{"compound": "SrMg₂Ag₉", "space_group": "C2/m, no. 12", "system": "In at the Ag position (site 1 of 3), substituted fraction x = 1/27", "method": "DFT (LDA)", "near-Fermi-level density of states (DOS, window half-width ≈ 0.4 eV) [states/eV per atom]": 0.352}